| crystal | case | theory | remark | result |
|---|---|---|---|---|
| otherwise clean InP(110) | reaction AsH2* → AsH* + H* (decomposition of an adsorbed fragment; the group's H moves to a surface P atom that is three or more bonds from its site) at two bonded surface atoms (In-AsH2 and P-H), 1.47 nm² cell | rev-vdW-DF2//r2SCAN+rVV10 | not checked against measurements | energy of the products relative to the reactants 0.50 eV |
| the reaction HiPr-amd* → iPr-amd* + H* on Al-terminated Ni2Al3(10-11) | HiPr-amd: N,N'-diisopropylacetamidine, iPr-amd: N,N'-diisopropylacetamidinate | optB88-vdW//rev-vdW-DF2 | not checked against measurements | ΔE_r (each adsorbed species calculated separately) -0.68 eV |
| amorphous La2Hf2O7 | reaction La-O + HCl → La-Cl + H-O of one molecule with one La-O bond, mean over 2 typical bonds | PBE0-D3(BJ) on r2SCAN+rVV10 geometries | the same calculation in r2SCAN+rVV10 missed its lab check on reaction energies; a learned potential made the glass; the search is unsure in glasses with a metal; at some sites the attacked bond doesn't fully break; at some sites it includes a lasting rearrangement of the glass | energy of the product minus that of the free molecule plus the empty glass -0.74 eV |
| the reaction CH2CHCH* → CHCHCH* + H* on Si-terminated Mo5Si3(110) | - | r2SCAN+rVV10//rev-vdW-DF2 | not checked against measurements | ΔE_r (each adsorbed species calculated separately) -0.21 eV |
| Cl-terminated (-111) surface of monoclinic HfO2 with 9.2 Cl atoms per nm² | ligand transfer Cl* + Hdmae → dmae* + HCl (dmae = 2-dimethylaminoethoxide), which hands dmae to a top Hf atom (originally bonded to 4 O and 3 Cl), 1.31 nm^2 surface supercell | RPBE//r2SCAN+rVV10 | not checked against measurements; a far lower form of the product probably exists; includes the strain of a crowded layer | reaction energy from the separated reactants to the separated products 0.62 eV; ΔE from separated reactants to adsorbed products, prior to desorption 0.68 eV; E_des(product) -0.06 eV |
| clean AlAs(001)-c(4×4)β | reaction Ga(C2H5)3(g) → Ga(C2H5)2* + C2H5* (dissociative adsorption) at the two atoms of one dimer (bare As and bare As), the dimer is the middle one of its block, 1.28 nm² cell | rev-vdW-DF2//r2SCAN+rVV10 | not checked against measurements; other bonds change too | E_rxn (product vs. separated reactants) -0.09 eV |
| Pt(111) surface reaction H* + Zn(C2H5)* → C2H6* + Zn* | - | RPBE//rev-vdW-DF2 | this method puts whole depositions too far uphill | ΔE_r (each adsorbed species calculated separately) -0.04 eV |
| Ru(CH3)Cl3* + H* -> RuCl3* + CH4* on Al/Ru-terminated RuAl (110) | - | RPBE//rev-vdW-DF2 | this method puts whole depositions too far uphill | ΔE_r (each adsorbed species calculated separately) 0.44 eV |
| (100)-oriented Si0.5Ge0.5 with a 2×1 surface whose dimer atoms each carry one H | etch step (*Si)Si(OH)3 + H2O(g) → *SiH + Si(OH)4(g) (H2O breaking the last Si-Si back bond; once the site has reacted with 2 H2O), Si site with initial bond lengths Si–O 1.63, 1.64, 1.64 Å and Si–Si 2.35 Å, 2.35 Å bond cleaved, 1.22 nm² cell | r2SCAN+rVV10 | not checked against measurements; may include the relief of strain in an etched pit; one random arrangement of the alloy | reaction energy from separated reactants to separated products -1.04 eV; reaction energy before product desorption (relative to isolated reactants) -1.52 eV; E_des of the gaseous product 0.48 eV |
| CHCN* → CH* + CN* on Al-terminated NiAl(100) | - | r2SCAN+rVV10//rev-vdW-DF2 | not checked against measurements | ΔE_r (each adsorbed species calculated separately) 0.22 eV |
| Cu(111)-mediated cleavage SiH3N(C(CH3)(NCH(CH3)2))(CH(CH3)2)_ads → iPr-amd_ads + SiH3_ads | iPr-amd: N,N'-diisopropylacetamidinate | rev-vdW-DF2 | not checked against measurements; a lower, chelated state may have been missed | ΔE_r (each adsorbed species calculated separately) -0.10 eV |
| reaction Ru(C6H6)(chd)* → Ru(cyclo[CH2CHCHCHCHCH])(C6H6)* + H* on Ru(10-11) | chd: 1,3-cyclohexadiene | RPBE//rev-vdW-DF2 | this method puts whole depositions too far uphill; an adsorbate's ring lies on the surface, and has nearly left its metal | ΔE_r (each adsorbed species calculated separately) -2.15 eV |
| fluorinated (-111) surface of monoclinic ZrO2 with 18.0 F atoms per nm² | ligand transfer F* + SiCl4 → Cl* + SiFCl3, which hands Cl to a top Zr atom (originally bonded to 5 F and 3 O; already with 1 Cl in place of as many F), 1.33 nm^2 surface supercell | RPBE//r2SCAN+rVV10 | not checked against measurements; the product has a lower form; the starting surface has a lower form; the surface is metastable, as it has a lower form | reaction energy from the separated reactants to the separated products 1.21 eV; E_des(product) -0.53 eV |
| OH/H-terminated GaAs(110) (OH on every top Ga, H on every top As) | etch step *Ga + *AsH + HF(g) + NH3(g) → *Ga-F + *AsH-H + NH3(g) (HF splitting its H-F bond over Ga and AsH, with NH3 as the proton's relay), 1.35 nm^2 surface supercell | HSE06-D3(BJ)//r2SCAN+rVV10 | not checked against measurements; an adsorbed atom ends beneath the surface; the surface is metastable, as it has a lower form | ΔE (separated reactants → separated products, best site) 0.11 eV |
| the reaction PH2* → PH* + H* on Al/Cu-terminated θ-CuAl2(101) | - | RPBE//rev-vdW-DF2 | not checked against measurements | ΔE_r (each adsorbed species calculated separately) -0.15 eV |
| decomposition of SiCl2OCH(CH3)2* into SiClOCH(CH3)2* and Cl* over Si/Ti-terminated TiSi2(131) in the C54 phase (lattice constants ordered a < b < c) | - | r2SCAN+rVV10//rev-vdW-DF2 | not checked against measurements | ΔE_r (each adsorbed species calculated separately) -1.06 eV |